DFT results

When a single Ag impurity in organosilicate low-k glass (SiCOH) with one methyl group for each three Si (charge +1, mean over cells) is calculated with r2SCAN+rVV10 on r2SCAN geometries (remark: not checked against measurements; the glass is a bond-switching model), the ΔE‡ for 10 Å migration from the lowest-energy site is 0.56 eV.
When an extra Mo atom in amorphous Zn2SiO4 (charge 0, mean over cells) is calculated with DD-PBE0 on r2SCAN geometries (remark: not checked against measurements; a learned potential made the glass; charge or spin leaves the guest in some cells; an electronic state is unsure; a saddle is unconfirmed; a lower path may be missing), the ΔE‡ for 10 Å migration from the lowest-energy site is 2.67 eV.